When BaSrZn2Si2 (P-3m1) is calculated with DFT (r2SCAN), the ħω_p (intraband, unscreened) is 2.04 eV, the smallest principal Drude plasma energy ħω_p is 1.03 eV, the ħω of the lowest plasmon is 11.25 eV, the total solar absorptance of an opaque surface is 58 %, the luminous transmittance T_lum for a 10 nm thin film is 34 % and the hyperbolic bandwidth is 0.00 eV.
When CuMg8Pd2 (C2/m) is calculated with DFT (r2SCAN), the ħω_p (intraband, unscreened) is 6.33 eV, the smallest principal Drude plasma energy ħω_p is 5.63 eV, the ħω of the lowest plasmon is 11.23 eV, the localised surface plasmon Q factor (−ε1/ε2) for 633 nm light is 1.5, the total solar absorptance of an opaque surface is 20 % and the luminous transmittance T_lum for a 10 nm thin film is 30 %.
When In5NiSc3 (P-62m) is calculated with DFT (r2SCAN), the ħω_p (intraband, unscreened) is 2.56 eV, the smallest principal Drude plasma energy ħω_p is 2.26 eV, the ħω of the lowest plasmon is 12.76 eV, the total solar absorptance of an opaque surface is 46 %, the luminous transmittance T_lum for a 10 nm thin film is 27 % and the hyperbolic bandwidth is 0.00 eV.
We ran DFT (r2SCAN) on GdRh3B2 (P6/mmm) and found that its ħω_p (intraband, unscreened) is 4.80 eV, its smallest principal Drude plasma energy ħω_p is 3.06 eV, its ħω of the lowest plasmon is 13.01 eV, its localised surface plasmon Q factor (−ε1/ε2) for 633 nm light is 0.15, its total solar absorptance of an opaque surface is 43 % and its luminous transmittance T_lum for a 10 nm thin film is 31 %.
When PtSnTm (P-62m) is calculated with DFT (r2SCAN), the ħω_p (intraband, unscreened) is 3.12 eV, the smallest principal Drude plasma energy ħω_p is 2.40 eV, the ħω of the lowest plasmon is 14.88 eV, the total solar absorptance of an opaque surface is 49 %, the luminous transmittance T_lum for a 10 nm thin film is 24 % and the hyperbolic bandwidth is 0.01 eV.
When Sc3Pd3Ge2Si (P-62m) is calculated with DFT (r2SCAN), the ħω_p (intraband, unscreened) is 3.76 eV, the smallest principal Drude plasma energy ħω_p is 3.05 eV, the ħω of the lowest plasmon is 16.19 eV, the total solar absorptance of an opaque surface is 50 %, the luminous transmittance T_lum for a 10 nm thin film is 32 % and the hyperbolic bandwidth is 0.00 eV.
When ytterbium dodecaboride (YbB12) (Fm-3m) is calculated with DFT (r2SCAN), the ħω_p (intraband, unscreened) is 1.80 eV, the total solar absorptance of an opaque surface is 58 %, the luminous transmittance T_lum for a 10 nm thin film is 43 % and the average interband contribution to Im(ε) in the 800–2500 nm range is 21.
When Ir5PdS8 (F-43m) is calculated with DFT (r2SCAN), the ħω_p (intraband, unscreened) is 2.67 eV, the smallest principal Drude plasma energy ħω_p is 1.61 eV, the ħω of the lowest plasmon is 22.33 eV, the total solar absorptance of an opaque surface is 55 %, the luminous transmittance T_lum for a 10 nm thin film is 37 % and the average interband contribution to Im(ε) in the 800–2500 nm range is 22.
When Hf2PdSb (P2_1/m) is calculated with DFT (r2SCAN), the ħω_p (intraband, unscreened) is 3.00 eV, the smallest principal Drude plasma energy ħω_p is 2.28 eV, the ħω of the lowest plasmon is 15.68 eV, the total solar absorptance of an opaque surface is 50 %, the luminous transmittance T_lum for a 10 nm thin film is 32 % and the hyperbolic bandwidth is 0.00 eV.
When Ni2Sc3Zr (Pmc2_1) is calculated with DFT (r2SCAN), the ħω_p (intraband, unscreened) is 2.41 eV, the smallest principal Drude plasma energy ħω_p is 2.19 eV, the ħω of the lowest plasmon is 13.79 eV, the total solar absorptance of an opaque surface is 48 %, the luminous transmittance T_lum for a 10 nm thin film is 26 % and the hyperbolic bandwidth is 0.00 eV.
We ran DFT (r2SCAN) on ZrTiCoPd (P4mm) and found that its ħω_p (intraband, unscreened) is 3.99 eV, its smallest principal Drude plasma energy ħω_p is 2.49 eV, its ħω of the lowest plasmon is 12.75 eV, its localised surface plasmon Q factor (−ε1/ε2) for 633 nm light is 0.09, its total solar absorptance of an opaque surface is 41 % and its luminous transmittance T_lum for a 10 nm thin film is 28 %.
When ScHf3C4 (P2/c) is calculated with DFT (r2SCAN), the ħω_p (intraband, unscreened) is 4.96 eV, the smallest principal Drude plasma energy ħω_p is 4.86 eV, the ħω of the lowest plasmon is 15.87 eV, the localised surface plasmon Q factor (−ε1/ε2) for 633 nm light is 0.23, the total solar absorptance of an opaque surface is 44 % and the luminous transmittance T_lum for a 10 nm thin film is 39 %.
When YNi2Sn3 (I4/mmm) is calculated with DFT (r2SCAN), the ħω_p (intraband, unscreened) is 4.17 eV, the smallest principal Drude plasma energy ħω_p is 2.87 eV, the ħω of the lowest plasmon is 14.36 eV, the total solar absorptance of an opaque surface is 43 %, the luminous transmittance T_lum for a 10 nm thin film is 27 % and the hyperbolic bandwidth is 0.00 eV.
When Sc4TiCo5 (P4/mmm) is calculated with DFT (r2SCAN), the ħω_p (intraband, unscreened) is 4.12 eV, the smallest principal Drude plasma energy ħω_p is 3.72 eV, the ħω of the lowest plasmon is 14.05 eV, the total solar absorptance of an opaque surface is 49 %, the luminous transmittance T_lum for a 10 nm thin film is 22 % and the hyperbolic bandwidth is 0.00 eV.
We ran r2SCAN+rVV10 on Ca2Cu2Sr (Cmc2_1) and found that its ħω_p (intraband, unscreened) is 3.12 eV, its smallest principal Drude plasma energy ħω_p is 2.83 eV, its ħω of the lowest plasmon is 8.30 eV, its localised surface plasmon Q factor (−ε1/ε2) for 633 nm light is 1.4, its total solar absorptance of an opaque surface is 30 % and its luminous transmittance T_lum for a 10 nm thin film is 51 %.
We ran DFT (r2SCAN) on Mg4Pd5Cu (P4/mmm) and found that its ħω_p (intraband, unscreened) is 5.68 eV, its smallest principal Drude plasma energy ħω_p is 4.43 eV, its ħω of the lowest plasmon is 12.88 eV, its localised surface plasmon Q factor (−ε1/ε2) for 633 nm light is 0.99, its total solar absorptance of an opaque surface is 29 % and its luminous transmittance T_lum for a 10 nm thin film is 37 %.
When AuSc3Zn2 (P-3m1) is calculated with DFT (r2SCAN), the ħω_p (intraband, unscreened) is 4.28 eV, the smallest principal Drude plasma energy ħω_p is 3.78 eV, the ħω of the lowest plasmon is 13.42 eV, the localised surface plasmon Q factor (−ε1/ε2) for 633 nm light is 0.00, the total solar absorptance of an opaque surface is 47 % and the luminous transmittance T_lum for a 10 nm thin film is 35 %.
We ran DFT (r2SCAN) on Mg3Rh4Ti (R-3m) and found that its ħω_p (intraband, unscreened) is 5.24 eV, its smallest principal Drude plasma energy ħω_p is 4.98 eV, its ħω of the lowest plasmon is 8.23 eV, its total solar absorptance of an opaque surface is 40 %, its luminous transmittance T_lum for a 10 nm thin film is 22 % and its hyperbolic bandwidth is 0.00 eV.
We ran DFT (r2SCAN) on NiTiZr (Pnma) and found that its ħω_p (intraband, unscreened) is 2.63 eV, its smallest principal Drude plasma energy ħω_p is 2.49 eV, its ħω of the lowest plasmon is 15.61 eV, its total solar absorptance of an opaque surface is 44 %, its luminous transmittance T_lum for a 10 nm thin film is 21 % and its hyperbolic bandwidth is 0.00 eV.
We ran DFT (r2SCAN) on C4Hf3Ta (R-3m) and found that its ħω_p (intraband, unscreened) is 4.92 eV, its smallest principal Drude plasma energy ħω_p is 4.67 eV, its ħω of the lowest plasmon is 21.96 eV, its total solar absorptance of an opaque surface is 53 %, its luminous transmittance T_lum for a 10 nm thin film is 36 % and its hyperbolic bandwidth is 0.00 eV.
When ordered Hf0.5Zr4.5Sn (P4/mmm) is calculated with DFT (r2SCAN), the ħω_p (intraband, unscreened) is 2.72 eV, the smallest principal Drude plasma energy ħω_p is 2.64 eV, the ħω of the lowest plasmon is 16.23 eV, the localised surface plasmon Q factor (−ε1/ε2) for 633 nm light is 0.11, the total solar absorptance of an opaque surface is 38 % and the luminous transmittance T_lum for a 10 nm thin film is 24 %.
When Mo5Ta6W (Immm) is calculated with DFT (r2SCAN), the ħω_p (intraband, unscreened) is 7.63 eV, the smallest principal Drude plasma energy ħω_p is 7.35 eV, the ħω of the lowest plasmon is 14.93 eV, the localised surface plasmon Q factor (−ε1/ε2) for 633 nm light is 0.18, the total solar absorptance of an opaque surface is 34 % and the luminous transmittance T_lum for a 10 nm thin film is 27 %.
When MgMnPt2 (P4/mmm) is calculated with DFT (r2SCAN), the ħω_p (intraband, unscreened) is 5.35 eV, the smallest principal Drude plasma energy ħω_p is 4.76 eV, the localised surface plasmon Q factor (−ε1/ε2) for 633 nm light is 0.28, the total solar absorptance of an opaque surface is 36 %, the luminous transmittance T_lum for a 10 nm thin film is 28 % and the hyperbolic bandwidth is 0.00 eV.
We ran DFT (r2SCAN) on AgCu3 (P4/mmm) and found that its ħω_p (intraband, unscreened) is 8.72 eV, its smallest principal Drude plasma energy ħω_p is 8.39 eV, its localised surface plasmon Q factor (−ε1/ε2) for 633 nm light is 1.9, its total solar absorptance of an opaque surface is 18 %, its luminous transmittance T_lum for a 10 nm thin film is 43 % and its hyperbolic bandwidth is 0.00 eV.